Simulation summary

Task: estimate the MACE-MPA-0 (machine-learned potential) result for monoclinic SrCa$_3$Sn$_2$O$_8$ (Pm).
Answer: G$_{Hill}$ 56.29 GPa, Young's modulus (Voigt–Reuss–Hill average) 144.9 GPa, frequency of the highest optical mode at Γ in the computed cell 572.2 cm⁻¹, mixing enthalpy with respect to Pbam Ca$_2$SnO$_4$ and Pbam Sr$_2$SnO$_4$ 6.614 meV per atom, Poisson's ratio (Voigt–Reuss–Hill average) 0.287 and longitudinal sound velocity v$_l$ (polycrystalline) 6.218 km/s

Task: estimate the MACE-MPA-0 (machine-learned potential) result for V2PdCu (P4/mmm).
Answer: G$_{Hill}$ 71.98 GPa, Young's modulus (Voigt–Reuss–Hill average) 188.7 GPa, elastic stiffness coefficient c$_{11}$ 294.6 GPa, elastic stiffness coefficient c$_{12}$ 100.3 GPa, elastic stiffness coefficient c$_{13}$ 121.1 GPa and elastic stiffness coefficient c$_{33}$ 227.5 GPa

Task: estimate the MACE-MPA-0 (machine-learned potential) result for monoclinic Co$_2$Fe$_3$ (C2/m).
Answer: G$_{Hill}$ 92.18 GPa, Young's modulus (Voigt–Reuss–Hill average) 240.9 GPa, Poisson's ratio (Voigt–Reuss–Hill average) 0.307, longitudinal sound velocity v$_l$ (polycrystalline) 6.385 km/s, transverse wave speed c$_T$ in a polycrystalline solid 3.372 km/s and Debye temperature (elastic) 494.5 K

Task: estimate the MACE-MPA-0 (machine-learned potential) result for monoclinic Pt$_8$Pd$_3$Au (C2/m).
Answer: G$_{Hill}$ 52.79 GPa, Young's modulus (Voigt–Reuss–Hill average) 146.2 GPa, frequency of the highest optical mode at Γ in the computed cell 198.5 cm⁻¹, mixing enthalpy with respect to I4/mmm Pt$_2$Pd and I4/mmm Pt$_2$Au -1.187 meV per atom, Poisson's ratio (Voigt–Reuss–Hill average) 0.385 and longitudinal sound velocity v$_l$ (polycrystalline) 3.933 km/s

Task: estimate the PET-OMAD-S (machine-learned potential) result for rhombohedral TaMoCN (R3m).
Answer: G$_{Hill}$ 116.1 GPa, Young's modulus (Voigt–Reuss–Hill average) 307.1 GPa, elastic stiffness coefficient c$_{11}$ 467.8 GPa, elastic stiffness coefficient c$_{12}$ 229.4 GPa, elastic stiffness coefficient c$_{13}$ 196.4 GPa and elastic stiffness coefficient c$_{33}$ 422.6 GPa

Q: What does EAM (force field) give for trigonal Fe$_3$PtNi$_2$ (P3m1)?
A: The G$_{Hill}$ is 44.76 GPa, the Young's modulus (Voigt–Reuss–Hill average) is 122.1 GPa, the elastic stiffness coefficient c$_{11}$ is 250.4 GPa, the elastic stiffness coefficient c$_{12}$ is 118.5 GPa, the elastic stiffness coefficient c$_{13}$ is 85.45 GPa and the elastic stiffness coefficient c$_{33}$ is 272.5 GPa.

Task: estimate the PET-OMAD-S (machine-learned potential) result for AuCu3-type YTl$_3$ (Pm-3m).
Answer: G$_{Hill}$ 21.00 GPa, Young's modulus (Voigt–Reuss–Hill average) 55.74 GPa, elastic stiffness coefficient c$_{11}$ 74.07 GPa, elastic stiffness coefficient c$_{12}$ 43.70 GPa, elastic stiffness coefficient c$_{44}$ 26.09 GPa and Poisson's ratio (Voigt–Reuss–Hill average) 0.327

Q: What does PET-OMAD-S (machine-learned potential) give for cubic TiIrBi (F-43m)?
A: The G$_{Hill}$ is 28.88 GPa, the Young's modulus (Voigt–Reuss–Hill average) is 80.45 GPa, the elastic stiffness coefficient c$_{11}$ is 168.9 GPa, the elastic stiffness coefficient c$_{12}$ is 103.1 GPa, the elastic stiffness coefficient c$_{44}$ is 26.46 GPa and the Poisson's ratio (Voigt–Reuss–Hill average) is 0.393.

Task: estimate the rVV10 result for Sn2TeSe4S2 (C2).
Answer: G$_{Hill}$ 15.51 GPa, Young's modulus (Voigt–Reuss–Hill average) 40.12 GPa, frequency of the highest optical mode at Γ in the computed cell 262.7 cm⁻¹, mixing enthalpy with respect to P-31m Sn$_2$TeS$_6$ and P-31m Sn$_2$TeSe$_6$ 3.069 meV per atom and Poisson's ratio (Voigt–Reuss–Hill average) 0.293

Task: estimate the PET-OMAD-S (machine-learned potential) result for Ti2N2O (I4/mmm).
Answer: G$_{Hill}$ 41.78 GPa, Young's modulus (Voigt–Reuss–Hill average) 116.1 GPa, elastic stiffness coefficient c$_{11}$ 232.6 GPa, elastic stiffness coefficient c$_{12}$ 162.1 GPa, elastic stiffness coefficient c$_{13}$ 136.1 GPa and elastic stiffness coefficient c$_{33}$ 235.6 GPa

Q: What does optPBE-vdW give for trigonal BaCd$_2$O$_3$ (P-3m1)?
A: The G$_{Hill}$ is 29.71 GPa, the Young's modulus (Voigt–Reuss–Hill average) is 80.98 GPa, the elastic stiffness coefficient c$_{11}$ is 140.2 GPa, the elastic stiffness coefficient c$_{12}$ is 86.91 GPa and the elastic stiffness coefficient c$_{13}$ is 70.50 GPa.

Q: What does SevenNet-0+D3(BJ) (machine-learned potential) give for tetragonal KNa$_2$SbO$_4$ (I-42m)?
A: The G$_{Hill}$ is 15.91 GPa, the Young's modulus (Voigt–Reuss–Hill average) is 41.63 GPa, the elastic stiffness coefficient c$_{11}$ is 88.57 GPa, the elastic stiffness coefficient c$_{12}$ is 23.83 GPa, the elastic stiffness coefficient c$_{13}$ is 27.47 GPa and the elastic stiffness coefficient c$_{33}$ is 32.25 GPa.

Q: What does DFT-r2SCAN give for orthorhombic silicon dioxide (Ama2)?
A: The G$_{Hill}$ is 31.42 GPa, the Young's modulus (Voigt–Reuss–Hill average) is 66.99 GPa, the Poisson's ratio (Voigt–Reuss–Hill average) is 0.066, the longitudinal sound velocity v$_l$ (polycrystalline) is 5.566 km/s and the transverse wave speed c$_T$ in a polycrystalline solid is 3.793 km/s.
In the lab, SiO2 (amorphous, fused quartz) shows a Young's modulus of 70 GPa and a transverse speed of sound of 3758 m/s, or 3.758 km/s (298 K). In the lab, SiO2 (amorphous, glass) shows a shear modulus of 31 GPa. In the lab, SiO2 (amorphous, vitreous) shows a Poisson's ratio of 0.17 (298 K). In the lab, SiO2 (phase not stated) shows a longitudinal speed of sound of 5.9 km/s (ceramic, density 2.63 g/cm3, plate impact tests).

Q: What does PET-OMat-S (machine-learned potential) give for rhombohedral Cd$_7$S$_4$Te$_3$ (R3m)?
A: The G$_{Hill}$ is 15.07 GPa, the Young's modulus (Voigt–Reuss–Hill average) is 40.42 GPa, the elastic stiffness coefficient c$_{11}$ is 65.72 GPa, the elastic stiffness coefficient c$_{12}$ is 30.69 GPa, the elastic stiffness coefficient c$_{13}$ is 29.02 GPa and the elastic stiffness coefficient c$_{33}$ is 73.75 GPa.

Task: estimate the PET-OMat-S (machine-learned potential) result for hexagonal Ti$_6$Ga$_2$P (P-62m).
Answer: G$_{Hill}$ 67.70 GPa, Young's modulus (Voigt–Reuss–Hill average) 172.7 GPa, elastic stiffness coefficient c$_{11}$ 217.6 GPa, elastic stiffness coefficient c$_{12}$ 78.40 GPa, elastic stiffness coefficient c$_{13}$ 98.24 GPa and elastic stiffness coefficient c$_{33}$ 171.0 GPa

Task: estimate the MACE-MPA-0 (machine-learned potential) result for Ta3Pt4 (I4/mmm).
Answer: G$_{Hill}$ 72.17 GPa, Young's modulus (Voigt–Reuss–Hill average) 196.5 GPa, elastic stiffness coefficient c$_{11}$ 282.5 GPa, elastic stiffness coefficient c$_{12}$ 250.7 GPa, elastic stiffness coefficient c$_{13}$ 167.8 GPa and elastic stiffness coefficient c$_{33}$ 384.9 GPa

Q: What does GFN1-xTB (tight binding) give for rhombohedral Al$_4$NP$_2$As (R3m)?
A: The G$_{Hill}$ is 29.73 GPa, the Young's modulus (Voigt–Reuss–Hill average) is 78.47 GPa, the elastic stiffness coefficient c$_{11}$ is 117.0 GPa, the elastic stiffness coefficient c$_{12}$ is 61.10 GPa, the elastic stiffness coefficient c$_{13}$ is 40.29 GPa and the elastic stiffness coefficient c$_{33}$ is 135.8 GPa.

Task: estimate the LDA+SOC result for orthorhombic Ga$_3$InAs$_2$Sb$_2$ (Pmm2).
Answer: G$_{Hill}$ 30.90 GPa, Young's modulus (Voigt–Reuss–Hill average) 79.00 GPa, Poisson's ratio (Voigt–Reuss–Hill average) 0.278, hardness (Vickers, empirical estimate) 4.666 GPa, longitudinal sound velocity v$_l$ (polycrystalline) 4.203 km/s and transverse wave speed c$_T$ in a polycrystalline solid 2.329 km/s

Task: estimate the DFT-PBEsol result for tetragonal Zn$_3$WN$_4$ (I-42m).
Answer: G$_{Hill}$ 63.09 GPa, Young's modulus (Voigt–Reuss–Hill average) 167.7 GPa, elastic stiffness coefficient c$_{11}$ 222.4 GPa, elastic stiffness coefficient c$_{12}$ 133.2 GPa and elastic stiffness coefficient c$_{13}$ 135.9 GPa

Task: estimate the PET-OMat-S+D3(BJ) (machine-learned potential) result for rhombohedral Na$_3$Ag$_3$Sb$_2$ (R-3m).
Answer: G$_{Hill}$ 12.25 GPa, Young's modulus (Voigt–Reuss–Hill average) 32.63 GPa, elastic stiffness coefficient c$_{11}$ 59.74 GPa, elastic stiffness coefficient c$_{12}$ 24.84 GPa, elastic stiffness coefficient c$_{13}$ 18.65 GPa and elastic stiffness coefficient c$_{33}$ 50.18 GPa

Q: What does MACE-MPA-0 (machine-learned potential) give for cubic ScZrRuIr (F-43m)?
A: The G$_{Hill}$ is 75.10 GPa, the Young's modulus (Voigt–Reuss–Hill average) is 196.4 GPa, the elastic stiffness coefficient c$_{11}$ is 278.9 GPa, the elastic stiffness coefficient c$_{12}$ is 116.0 GPa, the elastic stiffness coefficient c$_{44}$ is 71.14 GPa and the Poisson's ratio (Voigt–Reuss–Hill average) is 0.308.

Task: estimate the DFT (LDA) result for tetragonal Mg$_4$As$_2$O (I4/mmm).
Answer: G$_{Hill}$ 51.97 GPa, Young's modulus (Voigt–Reuss–Hill average) 129.4 GPa, elastic stiffness coefficient c$_{11}$ 166.0 GPa, elastic stiffness coefficient c$_{12}$ 29.05 GPa and elastic stiffness coefficient c$_{13}$ 55.31 GPa

Task: estimate the PET-OMat-S (machine-learned potential) result for PdAuAgSn (I-4m2) (remark: doubtful: it relaxed to a cell whose proportions differ from the given one's by over 8%).
Answer: G$_{Hill}$ 14.38 GPa, Young's modulus (Voigt–Reuss–Hill average) 41.23 GPa, elastic stiffness coefficient c$_{11}$ 142.1 GPa, elastic stiffness coefficient c$_{12}$ 65.33 GPa, elastic stiffness coefficient c$_{13}$ 101.6 GPa and elastic stiffness coefficient c$_{33}$ 106.0 GPa

Task: estimate the PET-MAD-S 1.6 (machine-learned potential) result for HfTiRuZn (I4/mmm).
Answer: G$_{Hill}$ 52.14 GPa, Young's modulus (Voigt–Reuss–Hill average) 139.0 GPa, elastic stiffness coefficient c$_{11}$ 210.6 GPa, elastic stiffness coefficient c$_{12}$ 99.00 GPa, elastic stiffness coefficient c$_{13}$ 116.3 GPa and elastic stiffness coefficient c$_{33}$ 164.6 GPa